Computed values

rhombohedral PtZnLa2O6 (space group R-3, no. 148), neutral lanthanum vacancy, supercell size: 30 atoms
functional: DFT (r2SCAN)
total spin magnetic moment of the cell: 3 Bohr magnetons
maximum site-projected spin moment: 0.542 Bohr magnetons

tetragonal CoRh (space group I41/amd, no. 141), (100) face, t_film = 3.6 Å
functional: DFT (LDA)
WF: 4.81 eV